Simulation summary

compound; symmetry; method; root-mean-square Fermi velocity [10⁵ m/s]; plasma frequency along a [eV]; plasma frequency along b [eV]; plasma frequency along c [eV]
YCo2B2; I4/mmm; r2SCAN; 5.33; 3.90; 3.90; 5.07
Au2Cd3; P-3m1; r2SCAN; 11.68; 7.47; 7.47; 7.17
TiWNi6; Pmm2; r2SCAN; 2.55; 3.66; 3.35; 2.68
Mg4Pt2Ag; R-3m; r2SCAN; 7.94; 6.03; 6.03; 4.72